First-principles data

Compound, Symmetry, System, Functional, Remark, Maximum atomic displacement in the host lattice [Å]
GdNi2, Fd-3m, "neutral O interstitial, 24-atom cell", GGA-PBEsol, -, 0.539
Mo2CeCSi2, P4/mmm, "Va_Ce⁰, 24-atom simulation cell", r²SCAN, -, 0.057
D019 Mg3Y, P63/mmc, "neutral Mg interstitial, 24-atom cell", r²SCAN, -, 2.161
ordered In0.5Al1.5BP3, P1, "B_P⁰ (site 6 of 6), 24-atom simulation cell", r²SCAN, -, 0.223
Zn3Co2Hf3, P31m, "N_i⁰, 24-atom simulation cell", r²SCAN, -, 0.392
K2SiAs2, Ibam, "Ne_i⁰, 30-atom simulation cell", r²SCAN, -, 0.112
ordered La7In0.5Al0.5, P4/mmm, "Al_i⁰, 32-atom simulation cell", r²SCAN, -, 1.258
Ag6AuPd, P-6m2, "Ag_i⁰, 24-atom simulation cell", r²SCAN, -, 0.685
In3Ag3Ni4, P-3m1, "C_i⁰, 30-atom simulation cell", r²SCAN, -, 2.529
ordered In0.75Ga0.25As, Pm, "As_i⁰, 32-atom simulation cell", r²SCAN, -, 1.214
MoTiW2Te8, Pmm2, "Te_i⁰, 24-atom simulation cell", r2SCAN+rVV10, doubtful: a reported test of magnetic order or of stability may not show what is said of it, 1.703
Ca2Pt7CuP3, I-4m2, "neutral Pt vacancy (site 3 of 4), 26-atom cell", r²SCAN, -, 0.100
Ta5WAl2C4, P-3m1, "neutral Ta interstitial, 48-atom cell", r²SCAN, "doubtful: the cells may differ in a second way, such as a distortion that only some of them made, so their differences needn't come from the stated change", 2.843
WMo2VTe8, P-6m2, "neutral H interstitial, 36-atom cell", r2SCAN+rVV10, -, 0.112
ordered Si0.5Ge0.5, Pmm2, "Va_Si⁰ (site 1 of 5), 64-atom simulation cell", r²SCAN, -, 2.084
Fr2GeAs2, C2/c, "neutral Li interstitial, 30-atom cell", r²SCAN, -, 0.558